Simulation summary

* Ti3Ir2Pt (space group No. 123): PET-OMAD-S (machine-learned potential) bulk modulus 215 GPa
* Zr2MoCN (space group No. 5): GGA-PBEsol volume 13.3 Å³ per atom
* AlPSSe3 (space group P1): DFT-LDA mean electronic relative permittivity 6.320, long-wavelength refractive index (mean over directions) 2.514
* Ni3In2Se2 (space group No. 166), biaxial ε_∥ = -2.25%, (11-20) plane: mBEEF density of states within about 0.2 eV of the Fermi level 0.459 states/eV per atom
* chalcostibite copper antimony disulfide, +2.4% [100] uniaxial strain: HSE longest distance from S to its first shell of neighbours 2.432 Å, mean transverse strain -0.417 %
* PbS2 (space group I4/mcm), +2.4% uniaxial strain along [100]: r²SCAN volume 24.0 Å³ per atom
* TaNi4Al5 (space group P4/mmm): r²SCAN formation energy -0.61 eV per atom
* HfZrC (space group No. 156): DFT-LDA volume 16.1 Å³ per atom
* RbBaBi (space group No. 194): AM05 (remark: without LO-TO splitting) highest zone-center phonon frequency 99 cm⁻¹
* CeSH (space group No. 194): GGA-PBEsol volume 15.9 Å³ per atom
* AgMg2GaS4 (space group No. 121), lattice fixed to that of AgCd2GaS4: optB88-vdW theoretical smallest direct gap 1.935 eV
* InGa2Al2P5 (space group I-4m2): GGA-PBEsol hole mass (harmonic mean over directions) 0.266 m_e, shear modulus (Hill average) 44.70 GPa, Young's modulus (Hill average) 113.4 GPa, elastic constant C11 150.0 GPa, elastic constant C12 33.39 GPa
* BaCa2I6 (space group No. 166), lattice fixed to that of BaPb2I6: HISS theoretical band gap 4.36 eV
* BaSrB2Se5 (space group No. 1), lattice fixed to that of BaSrB2S5: r²SCAN (remark: without LO-TO splitting) highest zone-center phonon frequency 822 cm⁻¹
* YNiSi2 (space group R-3m): DFT-LDA formation energy -0.87 eV per atom
* MgZn3Se3Te (space group P3m1), -1% biaxial strain in the (11-20) plane: r²SCAN energy relative to the unstrained cell 1.543 meV/atom, mean in-plane stress, positive in tension -0.985 GPa
* Rb3SbF6 (space group R3): GGA-PBEsol formation energy -2.61 eV per atom
* CuGe2Sb2As (space group No. 8): r²SCAN mean distance from Sb to its 4 nearest neighbours 2.645 Å
* TiNi2 (space group Cmcm): MEAM (force field) (remark: doubtful: it relaxed to a cell whose proportions differ from the given one's by over 8%) volume 12.8 Å³ per atom
* Sr2LaTaO6 (space group No. 12): HSE theoretical smallest direct gap 5.434 eV
* YCuZnAl2 (space group No. 107): r²SCAN density of states within about 0.2 eV of the Fermi level 0.347 states/eV per atom
* Pd3Al (space group I4/mcm): LDA+SOC volume 13.9 Å³ per atom
* ordered Sn0.625Si0.375 (space group No. 6): MACE-MPA-0 (machine-learned potential) shear modulus (Hill average) 22.44 GPa, Young's modulus (Hill average) 59.53 GPa, Poisson's ratio (Hill average) 0.326, Vickers hardness (empirical estimate) 3.389 GPa, longitudinal speed of sound in a polycrystal 4.245 km/s, transverse speed of sound in a polycrystal 2.155 km/s
* Rb3SbTe3 (space group R3m), on the lattice of Cs3SbTe3: B3PW91 theoretical smallest direct gap 2.317 eV